| Formula | Space group | Method | Result |
|---|---|---|---|
| Zn₂NiSi₂ | C2/m, no. 12 | DFT-r2SCAN | reflectance (450 nm) 60 %; reflectance (550 nm) 60 %; reflectance (633 nm) 56 %; reflectance (650 nm) 56 % |
| MnCu₃S₄ | I4̄2m, no. 121 | DFT-r2SCAN | resistivity times mean free path along worst axis 17.2 ×10⁻¹⁶ Ω m²; spin polarisation of current 100 % |